DFT results

According to r2SCAN+rVV10, (001)-oriented polar orthorhombic HfO2 (space group Pca2_1) between short-circuited (110)-oriented tungsten electrodes (8 cation planes thick, bcc W strained to fit the film, abrupt single-domain model, polarization counted from cubic fluorite, polarized from bottom to top, with one O moved from the film's outermost layer into the electrode at the bottom interface, one per 79 Å², neutral cell) (remark: not checked against measurements) has a number of electrons donated by the defect to the bottom electrode's own atoms (Bader analysis) of -0.35, a defect-induced Bader electron gain of the top electrode's own atoms of -0.04, a Bader charge, displaced O atom of -1.18 e and an insertion depth of the moved O relative to the first metal plane of the electrode of 0.65 Å.

At the r2SCAN+rVV10 level, (111)-oriented polar orthorhombic ZrO2 (space group Pca2_1) between short-circuited (0001)-oriented ruthenium electrodes (6 cation planes thick, hcp Ru strained to fit the film, abrupt single-domain model, polarization counted from cubic fluorite, polarized from bottom to top, with one O vacancy just under cation plane 3 from the bottom (by its place in the cubic fluorite), on a site that is threefold in the bulk, one per 46 Å², neutral cell) (remark: not checked against measurements) shows a number of electrons donated by the defect to the bottom electrode's own atoms (Bader analysis) of 0.43 and a defect-induced Bader electron gain of the top electrode's own atoms of 0.21.